| Compound | Symmetry | System | Theory | Band gap of the HSE06 run from which G0W0 starts [eV] |
|---|---|---|---|---|
| Mg₅VO₆ | C2/m, no. 12 | start: HSE06 | DFT (HSE06) | 3.25 |
| Li4NbO5 | C2/c | - | DFT (HSE06) | 2.69 |